Computed values

Q: What does PW6B95-D3(BJ)//ωB97X-D3(BJ) give for the gas-phase reaction CoCp(CO) + B(OH)(OSiH3)2 → CoH(OB(OSiH3)2)Cp(CO) (second reactant: a molecular model of boron's hydroxyl; surface modeled: silica) (remark: not checked against measurements)?
A: The activation enthalpy at 298 K (from separated reactants, singlet path) is 100.9 kJ/mol.

Task: estimate the ωB97M-V//PBE0-D3(BJ) result for the gas-phase reaction SnMe3(NHtBu) → SnMe3(NH2) + Me2C=CH2 (remark: not checked against measurements).
Answer: activation enthalpy at 298 K (one step) 265.1 kJ/mol, Gibbs energy of activation at 298 K and 1 bar (one step) 265 kJ/mol, Gibbs energy of activation at 500 K and 1 bar (one step) 265 kJ/mol and Gibbs energy of activation at 700 K and 1 bar (one step) 266 kJ/mol

Q: What does ωB97M-V//PBE0-D3(BJ) give for the gas-phase reaction SiF3(NiPr2) → SiHF3 + iPrN=CMe2 (remark: not checked against measurements)?
A: The activation enthalpy at 298 K (one step) is 272.8 kJ/mol, the Gibbs energy of activation at 298 K and 1 bar (one step) is 276 kJ/mol, the Gibbs energy of activation at 500 K and 1 bar (one step) is 277 kJ/mol and the Gibbs energy of activation at 700 K and 1 bar (one step) is 278 kJ/mol.

Q: What does ωB97M(2)//PBE0-D3(BJ) give for the gas-phase reaction BH2F → BH + HF (remark: not checked against measurements; the saddle lies below the separated products)?
A: The activation enthalpy at 298 K (one step) is 481.6 kJ/mol.

Task: estimate the PW6B95-D3(BJ)//ωB97X-D3(BJ) result for the gas-phase protolysis WCl5 + (CH3)3CNH2 → W((CH3)3CNH)Cl4 + HCl (remark: the same calculation in ωB97M-V missed its lab check on activation energies; strong spin-orbit coupling is left out).
Answer: activation enthalpy at 298 K (from separated reactants, doublet path) 11.1 kJ/mol

Task: estimate the r2SCAN-D4//PBE0-D3(BJ) result for the gas-phase reaction AlH3(NMe3) → AlH(NMe3) + H2 (remark: not checked against measurements).
Answer: activation enthalpy at 298 K (one step) 250.6 kJ/mol

Task: estimate the ωB97M-V//ωB97X-D3(BJ) result for Si(CH3)3(N(CH3)2) + AlCl3 → SiCl(CH3)2(N(CH3)2) + Al(CH3)Cl2 (gas phase, ligand exchange) (remark: not checked against measurements).
Answer: activation enthalpy at 298 K (from separated reactants, singlet path) 51.8 kJ/mol

Task: estimate the ωB97M(2)//PBE0-D3(BJ) result for the gas-phase reaction Mg(nPr)2 → MgH(nPr) + propene (remark: not checked against measurements).
Answer: activation enthalpy at 298 K (one step) 134.3 kJ/mol

Task: estimate the optB88-vdW//PBE0-D3(BJ) result for the gas-phase reaction AlH2(MeCp) → AlH + MeCpH (MeCpH: 1-methylcyclopentadiene) (remark: the same calculation in ωB97M-V missed its lab check on main-group barriers; the saddle lies below the separated products; a bond opens before this saddle, over an unknown barrier).
Answer: activation enthalpy at 298 K (one step) 188.3 kJ/mol

Task: estimate the r2SCAN-D4//PBE0-D3(BJ) result for the gas-phase reaction GaH2(OEt) → GaH2(OH) + C2H4 (remark: not checked against measurements).
Answer: activation enthalpy at 298 K (one step) 244.1 kJ/mol

Q: What does CCSD(T)//PBE0-D3(BJ) give for the gas-phase reaction SnMe4 + HF → SnMe3F + CH4 (remark: not checked against measurements; the barrier from the reactants' complex may be much higher)?
A: The activation enthalpy at 298 K (one step, from separated reactants) is 97.3 kJ/mol.

Task: estimate the ωB97M(2)//PBE0-D3(BJ) result for the gas-phase reaction Zr(iPr)Cl3 → ZrHCl3 + propene (remark: not checked against measurements; the saddle lies below the separated products).
Answer: activation enthalpy at 298 K (one step) 118.6 kJ/mol